First-principles data

- regular Si-O bond near the interface of SiO2 on the polar faces of 4H-SiC, 0.1 Å into the amorphous SiO2 from interface 1, the Si face, (0001), of 4H-SiC against SiO2, total charge 0, reaction: Si-O + H2 → Si-H + H-O: RPBE + transition-state theory with a kT/h prefactor (remark: one path at one site in one model; the reactants have a lower arrangement; not checked against measurements) log10 of the zero-point-corrected forward rate per second (at 125 °C) -0.6, log10 of the zero-point-corrected forward rate per second (at 400 °C) 5.2